r2SCAN+SOC gives HfZrAg8 (C2/m, No. 12) (+3.6% uniaxial strain along [100], other dimensions held) a density of states within about 0.2 eV of the Fermi level of 0.436 states/eV per atom. DFT (LDA) gives Mn2B2Ga (Cmmm, No. 65) a density of states within about 0.2 eV of the Fermi level of 0.771 states/eV per atom and a largest spin moment on one atom of 0.000 μB. r2SCAN-L predicts that Pt2Pd5 (C2/m, No. 12) has a density of states within about 0.2 eV of the Fermi level of 1.984 states/eV per atom. DFT-r2SCAN gives BaPdSb2 (Cmcm) (remark: doubtful) a density of states within about 0.2 eV of the Fermi level of 0.300 states/eV per atom. BEEF-vdW gives BaRu2Ge2 (Fddd) (at 3 GPa) a density of states within about 0.2 eV of the Fermi level of 0.291 states/eV per atom. DFT-r2SCAN gives Fe3CoPt2 (P2/m) (-1.2% biaxial strain in the (010) plane) a density of states within about 0.2 eV of the Fermi level of 0.403 states/eV per atom, a spin polarisation near the Fermi level of -40.42 % and a largest spin moment on one atom of 3.104 μB. rMS-RPBEl predicts that LaTa2Ge2 (I4/mmm, No. 139) has a density of states within about 0.2 eV of the Fermi level of 0.323 states/eV per atom. DFT-r2SCAN gives CaCuO2 (Cmmm) a density of states within about 0.2 eV of the Fermi level of 0.273 states/eV per atom, a shear modulus (Hill average) of 48.63 GPa, a Young's modulus (Hill average) of 129.6 GPa, a Poisson's ratio (Hill average) of 0.333, a longitudinal speed of sound in a polycrystal of 6.349 km/s and a transverse speed of sound in a polycrystal of 3.177 km/s. M11-L predicts that Sc5Sb4Se (I4/m) (+0.75% uniaxial strain along [100]) has a density of states within about 0.2 eV of the Fermi level of 0.350 states/eV per atom. MS-B86bl predicts that Ba4Pt2AuZn (P-6m2, No. 187) (+2.4% biaxial strain in the (11-20) plane) has a density of states within about 0.2 eV of the Fermi level of 0.715 states/eV per atom. DFT-HSE06 predicts that Cd6Co (R-3) has a density of states within about 0.2 eV of the Fermi level of 0.327 states/eV per atom and a largest spin moment on one atom of 2.090 μB. DFT-PBEsol gives BaCuTiH6 (F-43m, No. 216) (on the lattice of SrCuTiH6) a density of states within about 0.2 eV of the Fermi level of 0.844 states/eV per atom, a spin polarisation near the Fermi level of 83.41 % and a largest spin moment on one atom of 0.703 μB.